Calculated properties

Crystal & Space group & System & Method & Remark & Result \\
\hline
SiH2CH3 adsorbed on Si-terminated TaSi2(10-12) precovered with 6.5 I per nm² & - & 1.53 nm² cell & rev-vdW-DF2 & an adsorbed state may be short-lived; the search may have missed a lower arrangement of the layer & shortest bond from adsorbate Si to surface Si 2.21 Å; shortest bond from adsorbate Si to surface Ta 2.84 Å; shortest bond from adsorbate H to surface Ta 1.92 Å; C-H bond length within the adsorbate 1.10 Å; C-Si bond length within the adsorbate 1.88 Å; longest Si-H bond length within the adsorbate 1.60 Å \\
F-for-O substitution in amorphous Ga-Zn oxide with 5 Ga to every 1 Zn & - & charge +1, as a fluoride ion, with F bonded to Ga at 1.90 Å, Ga at 1.96 Å & r²SCAN & a learned potential made the glass & highest harmonic wavenumber of the defect's atoms, with the host held 469 cm-1; Bader charge of that F -0.78 e \\
the reaction SiH3N(CH3)2* → N(CH3)2* + SiH3* on Si-terminated MnP-type RhSi(011) (axes b < a < c) precovered with 7.6 Cl per nm² & - & 1.58 nm² cell & rev-vdW-DF2 & this method missed its lab check on clean surfaces' barriers; the layer rearranges into a higher form than its reference, and a lower one may exist & activation barrier from the adsorbed reactant 0.47 eV \\
CH3OH on Ru(0001) with 9.8 preadsorbed O atoms per nm² & - & 1.02 nm² cell & r²SCAN+rVV10//rev-vdW-DF2 & the same calculation in rev-vdW-DF2 missed its lab check on clean surfaces & adsorption energy (negative if bound) -1.43 eV; change in adsorption energy from the clean surface (positive if weaker) -0.52 eV \\
M-phase (P21/c) HfO2 (001) film with 6 layers of metal ions and vacuum on both sides & - & 2×1 cell, bare, doped with 2 N for O and 1 O vacancy per 53 Å² cell, dopants in the outermost cation layer & r²SCAN+rVV10 & not checked against measurements & mean change on doping in the bond vectors of cation layer 1 (counted from the face near the dopants) 0.64 Å; mean change on doping in the bond vectors of cation layer 2 (counted from the face near the dopants) 0.18 Å; mean change on doping in the bond vectors of cation layer 3 (counted from the face near the dopants) 0.07 Å; mean change on doping in the bond vectors of cation layer 4 (counted from the face near the dopants) 0.03 Å; mean change on doping in the bond vectors of cation layer 5 (counted from the face near the dopants) 0.02 Å; mean change on doping in the bond vectors of cation layer 6 (counted from the face near the dopants) 0.01 Å \\
bare Ge(100), with buckled dimers (p(2×2)) & - & N atom (bonded to 2 H and N) of intact adsorbed N2H4, coverage 0.78 per nm² & PBEsol ΔSCF on r²SCAN+rVV10 geometries & not checked against measurements; less sure, as electrons probably drifted into a level that the hole pulls down & core-level N 1s binding-energy shift (relative to N bonded to 2 H and N in gaseous N2H4) -0.79 eV \\
reaction Al(hfac)I2* → AlI2* + hfac* on Al/Cu-terminated θ-CuAl2(101) & - & hfac: hexafluoroacetylacetonate & harmonic transition-state theory on RPBE//rev-vdW-DF2 & the surface itself rearranges; DFT didn't follow the whole path & log10 of the backward rate constant in s⁻¹ (300 °C, per site at unit coverages) 12.6 \\
aqueous cleavage of the Si-C bond of Si(OH)2-CH2 in the ring Si(OH)2CH2(SiH2CH2)2 (a cluster model of SiC or SiCO) by HF & - & 3 further explicit waters, etchant at 1 mol/L, an alternative to the lowest path found, dissociative path & PBE0-D3(BJ)/SMD//B3LYP-D4 & this method missed its lab check & Gibbs energy barrier at 25 °C (largest rise from the reactants or any minimum reached first) 174.7 kJ/mol \\
4H-carborundum & - & defect pair of a C self-interstitial and a C antisite on the Si site, in its lowest form at each charge & DD-r²SCAN & not checked against measurements & lowest principal value of the elastic dipole (positive if it expands the crystal) (charge +2, Fermi level at the valence band top) -10.7 eV; middle principal value of the elastic dipole (positive if it expands the crystal) (charge +2, Fermi level at the valence band top) -9.3 eV; highest principal value of the elastic dipole (positive if it expands the crystal) (charge +2, Fermi level at the valence band top) 21.7 eV \\
the gas-phase dissociative electron attachment e⁻ + TiF4(PH3) → TiF3(PH3)⁻ + F & - & - & CCSD(T)//ωB97X-D3(BJ) & not checked against measurements; some of this molecule's thresholds have a large triples correction & thermochemical threshold energy at 0 K 4.96 eV \\
Si(100)-(2×1) with two F atoms per dimer, one at each end & - & surface Si atom (bonded to F and 3 Si, and to N of the adsorbate; 1.1 Å below the adsorbate-free surface's top heavy atom) beside intact adsorbed Ta(NMe2)5, coverage 0.85 per nm² & r²SCAN on r²SCAN+rVV10 geometries & at best metastable, as a reacted form is lower & Bader charge of Si (ground state) 1.22 e; Bader charge of Si (with the core hole, counting its charge) 0.13 e \\
cyclo[CCHCHCHCH]* → cyclo[CCCHCHCH]* + H* on Ir(100) & - & - & optB88-vdW//rev-vdW-DF2 & the same calculation in rev-vdW-DF2 missed its lab check & activation barrier from the adsorbed reactant 0.60 eV \\
titanium monocarbide & Fm-3m & Cd diffusion via vacancies, on Ti's site, paired with a vacancy of Ti, rich limits set by the pure elements or spontaneous vacancies, ignoring other compounds & RPBE on r²SCAN geometries & the same calculation in r2SCAN missed its lab check; a lower path may be missing; diffusion in real samples may be far faster & activation energy of diffusion with equilibrium vacancies (Ti-rich) 6.00 eV; activation energy of diffusion with equilibrium vacancies (C-rich) 5.50 eV \\
luzonite-type Ga0.75Al0.25As & - & substitutional Mg on the Ga site, an ordered alloy & DD-RSH-CAM + a hydrogenic model with r²SCAN's band mass & this method missed its lab check & transition level above valence band (0/-1) 0.04 eV; transition level below conduction band (0/-1) 1.85 eV \\
GaAs(110) slab, initially bare, with O surface coverage of 26.6 atoms per square nanometre & - & reaction O(g) → O(surface), 1.35 nm² cell & rev-vdW-DF2//r²SCAN+rVV10 & r2SCAN+rVV10 missed its lab check on metals; a rebuilt layer, which a real surface needn't reach & mean reaction energy (from zero up to this coverage) -5.44 eV \\
the aqueous equilibrium [Sc(NO3)(H2O)5]²⁺ ⇌ [Sc(NO3)(OH)(H2O)4]⁺ + H⁺ & - & ligand, in any protonation state: nitrate & PBE0-D3(BJ)/SMD//B3LYP-D4 with no outer waters and a literature proton hydration energy & the same calculation in ωB97M-V/SMD missed its lab check; the method's mean absolute error on like measurements is 4.1 log units & pKa at 25 °C 1.9 \\